Simulation summary

compound	space group	case	theory	remark	vacuum work function [eV]
ZrTi5C6	C2/m	(010) surface, 4.6 Å film	LDA	-	4.3
Ta2WCu	-	film, in (110) orientation,, approx. thickness 9 Å, Ag instead of the outermost Cu	LDA	-	4.9
MnFeGe	Pmmn	(010) slab, t_film = 9.4 Å	PBEsol	-	4.6
Pu2Pt2In	P4/mbm	(100) slab, t_film = 11.3 Å	PBEsol	not the ground state	3.2
TiIrP	P-62m	(10-10) slab, t_film = 5.4 Å	PBEsol	-	4.3
MgRuIn2	Cmcm	(010) surface, 10.5 Å film	r2SCAN	-	3.1
NbF4	I4/mmm	sheet, 1 layer	r2SCAN+rVV10	-	5.2
VMoC	P3m1	(11-20) slab, t_film = 5.9 Å	HSE06	-	3.9
Zr2NbCN2	I4/mmm	(110) surface, 9.0 Å film	PBEsol	-	2.7
BaMgCu	P4/nmm	(101) slab, t_film = 7.8 Å	r2SCAN	-	3.3
AgAsS	Pnma	(001) slab, t_film = 8.9 Å	r2SCAN	-	4.9
Y2CoAl	P4/mmm	(110) slab, t_film = 4.8 Å	WC	-	2.3
TaVMo	-	film, in (100) orientation,, approximately 8 Å thick, indexed in the unit cell of the ordered structure	PBEsol	-	4.0
NiAl5	P4/mmm	(110) slab, t_film = 7.9 Å	PBEsol	-	4.5
Fe4PdNi5	Pmmm	(110) slab, t_film = 6.1 Å	HSE06	-	4.6
Sr4In2Ga	-	film, in (10-11) orientation,, ~14 Å thick, indexed on the ordered crystal's axes, outermost Sr replaced by La	BEEF-vdW	-	3.2
MgIrZn2	I-4m2	(100) surface, 5.6 Å film	TM	-	4.2
BaSrMgPd	R3m	(11-20) slab, t_film = 9.1 Å	r2SCAN	-	2.7
TaRh3	-	(0001) film, about 11 Å thick, with Cu for the outermost Rh	r2SCAN	-	4.6
Ta6Mo	R-3	(10-11) slab, t_film = 8.2 Å	PBEsol	-	4.0
Mg5AgSn4	P4/mmm	(110) slab, t_film = 9.4 Å	PBEsol	-	3.9
ScGe3	Cmcm	(001) surface, 5.7 Å film	LDA	-	4.3
HfSbTe	Immm	(100) slab, t_film = 9.6 Å	TM	-	4.2
Zr3Pt2PdZn3	P-62m	(10-10) slab, t_film = 6.2 Å	r2SCAN+SOC	-	3.9